Computed values

Task: estimate the r2SCAN+rVV10 result for rhombohedral Li$_3$Tl$_3$MgBr$_8$ [R$\bar{3}$m].
Answer: ab-plane effective electron mass 0.47 m0 and electron effective mass along [001] 0.38 m0

Task: estimate the r²SCAN result for monoclinic CsHB$_2$P$_2$O$_9$ [P2$_1$/c].
Answer: unsigned quadrupole coupling constant (QCC) of H 0.118 MHz and highest pure quadrupole resonance frequency of hydrogen 0.094 MHz

Task: estimate the r²SCAN result for monoclinic Y$_6$PtP$_2$Se$_3$ [C2/m].
Answer: wavelength of the reflectance dip 560 nm and reflectance at the dip 20 %

Task: estimate the r2SCAN+rVV10 result for orthorhombic AgScZrSe$_4$ [Imma].
Answer: average volume per atom 24.9 Å^3/atom

Q: What does r2SCAN+rVV10 give for rhombohedral ZnIn$_4$P$_4$S [R3m]?
A: The ratio of bulk to shear moduli (K/G) is 2.15, the longitudinal sound velocity is 4.96 km/s, the shear sound velocity is 2.66 km/s, the mean acoustic wave velocity is 2.97 km/s, the T$_D$ is 304 K and the κ$_{min}$ is 0.68 W/(m·K).

Task: estimate the r²SCAN result for tetragonal La$_2$Ir$_3$GaGe$_4$ [P$\bar{4}$m2].
Answer: N_4p(E$_F$) of Ge in states/(eV·Ge atom) 0.36

Task: estimate the HSE06 result for KLiTeCl6 [P312].
Answer: computed E$_g$ 3.80 eV

Q: What does r2SCAN+rVV10 give for Bi5Ti3K [P6/mmm]?
A: The average volume per atom is 29.1 Å^3/atom.